Computed values

r²SCAN gives a (21-31)-oriented surface of strontium niobium oxide Sr6Nb7O21 (No. 148) (terminated by Nb7O14 over Sr6O7) a vacuum work function of 2.25 eV. r2SCAN+rVV10 with HSE06 band edges gives an indium-for-cadmium substitution (InCd) in ordered CdSe0.25S0.75 (No. 31) (4b (0.24 0.66 0.98), allowed μi giving the lowest defect E_form) a formation energy at the VBM for charge state +1 of -1.53 eV and a formation energy at the VBM for charge state 0 of 0.49 eV. HSE gives Si on In's site next to Ti on In's site in bixbyite In2O3 (Ia-3) a binding energy (Fermi level at the host's own trapped hole's level, positive means attraction) of 0.26 eV, a binding energy (Fermi energy at mid-gap, positive means attraction) of 0.14 eV, a binding energy (Fermi energy at the conduction band edge, positive means attraction) of 0.14 eV and a binding energy (neutral pair from neutral constituents, positive means attraction) of 0.14 eV. r2SCAN with HSE06 band edges gives the lithium vacancy (VLi) in potassium lithium niobium oxide KLi4NbO5 (No. 2) (Wyckoff site 2i, x = 0.16, y = -0.0, z = 0.38) (remark: further charges may be stable) a full width at half maximum of the emission band at 300 K for electron capture at charge 0 of 0.76 eV. r2SCAN+rVV10 predicts that a chemically disordered alloy of Co0.062In0.938Sb (No. 216) has an enthalpy of mixing of 5.1 meV per atom, a solid-solution interaction parameter W of 0.173 eV per shared site, a theoretical density of 5.70 g/cc and an excess volume over the linear Vegard interpolation between end members of 0.2 %. r²SCAN gives a (10-10)-oriented surface of strontium nickel germanide SrNi2Ge (No. 194) (terminated by a half-occupied layer of Ge over SrNi2) a mean in-plane tensile surface stress of 0.1 N/m. r²SCAN gives a (001)-oriented surface of La2Y3Ni2 intermetallic (No. 12) (terminated by Y over Ni) a mean in-plane tensile surface stress of 0.4 N/m. r²SCAN gives a (10-10)-oriented surface of barium aluminum germanide Ba4Al3Ge5 (No. 187) (terminated by a half-occupied layer of Ba over AlGe3) a vacuum work function of 2.40 eV.